Simulation summary

Task: estimate the r2SCAN+rVV10 result for PtS2Cl2 [C2/m, No. 12].
Answer: me* 0.99 mₑ

Task: estimate the r2SCAN result for Hf6RhSe2 [P-62m, No. 189].
Answer: Im ε_inter at ħω = 3 eV 15 and Im ε_inter at ħω = 5 eV 11

Q: What does r2SCAN+rVV10 give for RaSr2Bi2 [P-3m1, No. 164]?
A: The principal component of the electric field gradient at the radium site is 1.98 ×10²¹ V/m², the Ra-site field-gradient asymmetry parameter is 0.00, the principal component of the electric field gradient at the strontium site is 1.97 ×10²¹ V/m², the Sr-site field-gradient asymmetry parameter is 0.00, the absolute value of the nuclear quadrupole coupling constant of strontium is 14.5 MHz and the highest-frequency Sr NQR line is 2.42 MHz.

Task: estimate the r2SCAN+rVV10 result for Sb4Te3Se3 [Cm].
Answer: bulk modulus K 32 GPa

Q: What does r2SCAN+rVV10 give for KHgBrF2 [P21/m, No. 11]?
A: The n(K 3p) per atom summed over filled states is 6.0, the DOS-weighted average of E − E_VBM over occupied K 3p states is -10.51 eV, the n(Hg 5d) per atom summed over filled states is 9.9, the DOS-weighted average of E − E_VBM over occupied Hg 5d states is -4.45 eV, the n(Br 4p) per atom summed over filled states is 5.5 and the DOS-weighted average of E − E_VBM over occupied Br 4p states is -1.06 eV.

Q: What does r2SCAN+rVV10 give for C4H12F3FeN2O4S [P-1, No. 2]?
A: The mean Bader charge on nitrogen atoms is -1.10 e, the mean Bader charge on hydrogen atoms is 0.24 e, the mean Bader charge on iron atoms is 2.05 e, the mean Bader charge on carbon atoms is 0.28 e, the mean Bader charge on oxygen atoms is -1.41 e and the mean Bader charge on sulfur atoms is 4.06 e.

Task: estimate the r2SCAN+rVV10 result for Ca2AuTe [Cmcm].
Answer: n(Au 5d) per atom summed over filled states 9.8, occupied Au 5d band center relative to the Fermi level -4.77 eV, n(Te 5s) per atom summed over filled states 1.8, occupied Te 5s band center relative to the Fermi level -11.69 eV, n(Te 5p) per atom summed over filled states 5.4 and occupied Te 5p band center relative to the Fermi level -3.26 eV

Q: What does HSE06 give for K2LiIrF6 [Fm-3m, No. 225]?
A: The theoretical energy band gap is 4.6 eV.

Q: What does r2SCAN+rVV10 give for SnI3Cl [P21]?
A: The nearest-neighbour Sn–Cl distance is 2.34 angstrom and the nearest-neighbour Sn–I distance is 2.66 angstrom.

Task: estimate the r2SCAN result for V4WRu5 [P4/mmm, No. 123].
Answer: total spin magnetic moment with spin-orbit coupling 2.36 μB per formula unit

Task: estimate the r2SCAN result for Ba5Ga6F2 [P-3c1].
Answer: theoretical energy band gap 0.8 eV

Q: What does r2SCAN give for CaAgF4 [I4/mcm, No. 140]?
A: The elastic stiffness C11 is 119 GPa, the elastic stiffness C12 is 55.8 GPa, the elastic stiffness C13 is 58.0 GPa, the elastic stiffness C33 is 150 GPa, the elastic stiffness C44 is 34.6 GPa and the elastic stiffness C66 is 35.2 GPa.